formula & space group & system & method & result \\
\hline
β-Cu3Ti & - & - & r2SCAN meta-GGA & atomic volume 12.6 Å3/atom \\
ZnBe4SiC4 & P-4m2, No. 115 & - & r2SCAN meta-GGA & net magnetic moment μ 0.00 μB/atom \\
NbC8 & P6/mmm, No. 191 & - & GGA-PBEsol & bulk elastic modulus 243 GPa \\
TaSr4O6 & I4/mcm, No. 140 & - & r2SCAN meta-GGA & ρ 6.00 g cm⁻³; E_compound − E_competing phases 93 meV/atom; atomization energy per atom 5.92 eV per atom; N(EF) 0.12 per eV per atom \\
AgAlSnSe4 & I-4 & (101) surface & r2SCAN+rVV10 & surface formation energy 0.56 J/m^2 \\
InAu2Dy2 & P4/mbm, No. 127 & - & r2SCAN meta-GGA & minimum over directions of the r2SCAN phonon-limited resistivity ρ at 300 K 29.18 μΩ-cm; resistivity anisotropy ρ_max/ρ_min (r2SCAN) 2.57; phonon-limited resistivity at 77 K from the Ziman formula (r2SCAN) 11.06 μΩ-cm; phonon-limited temperature coefficient of resistivity α (r2SCAN, 300 K) 0.340 % per K; Drude scattering time τ at 300 K 6.4 fs; unscreened plasma frequency ωp from the r²SCAN functional 3.95 eV \\
InYS2 & R-3m, No. 166 & - & r2SCAN+rVV10 & net magnetic moment μ 0.00 μB/atom \\
VCu3O4 & C2/c, No. 15 & temperature: 300 & Boltzmann equation in PET-MAD, on a structure that the potential relaxed and DFT didn't & average phonon linewidth-to-frequency ratio at 300 K from the Boltzmann transport equation with a machine-learned interatomic potential 10.25 % \\
YIn4GaN6 & Pmc21 & - & r2SCAN meta-GGA & net magnetic moment μ 0.00 μB/atom \\
VFeO4-I & - & - & PBEsol+DMFT at 600 K with no U on the anions, paramagnetic, at long wavelengths & long-wavelength refractive index from DMFT 2.21 \\
Ga4Ca3C6 & P6/mmm, No. 191 & - & r2SCAN meta-GGA & G 69 GPa; Young's modulus of elasticity 166 GPa \\
Zn2SrSb2 & P-3m1, No. 164 & - & r2SCAN+rVV10 & bulk elastic modulus 50 GPa \\
Ru4Zr3Er & Im-3m, No. 229 & gap: HSE06, wavelength: 365, period: 100, width: 30, height: 150 & Meep, on r2SCAN+U & extinction ratio of the wire-grid polariser at a wavelength of 365 nm 41.6 dB; transmission of the wire grid at 365 nm 62 % \\
α-PbO2 & Pbcn, No. 60 & - & r2SCAN meta-GGA & G 46 GPa; Young's modulus of elasticity 123 GPa \\
GaCd2CuS4 & Cm, No. 8 & - & r2SCAN meta-GGA & aa component of the lattice thermal conductivity tensor at 300 K (BTE with r2SCAN force constants) 2.33 W m-1 K-1; component of the lattice thermal conductivity tensor along b at 300 K (DFT-r2SCAN, BTE) 3.08 W m-1 K-1; r2SCAN BTE lattice thermal conductivity along c at 300 K 1.88 W m-1 K-1; phonon mean-free-path at a normalised accumulated thermal conductivity of 0.5 at 300 K (Peierls–Boltzmann equation, r²SCAN) 47.9 nm; r2SCAN-BTE orientationally averaged lattice thermal conductivity at 300 K in the isotopically pure limit 2.50 W m-1 K-1; 4-phonon to total scattering rate ratio for heat-carrying modes (phonon BTE, r2SCAN, 300 K) 22.2 % \\
BiNa2AsS4 & P1, No. 1 & - & HSE06 hybrid DFT & calculated minimum vertical gap between the valence and conduction bands 1.66 eV \\